DFT results

r²SCAN predicts that rhombohedral Pt₂AuPb₄(101̄1) surface (#166) has a surface formation energy of 0.54 J m⁻².
LDA gives monoclinic Ca₃NiSn₃(201̄) surface (#12) (no spin) a surface formation energy of 0.60 J m⁻².
r2SCAN+rVV10 gives monoclinic AgAlSeS(110) surface (#9) a surface formation energy of 0.58 J m⁻².
r²SCAN predicts that monoclinic ZnSiAsP(111̄) surface (#9) has a surface formation energy of 0.96 J m⁻².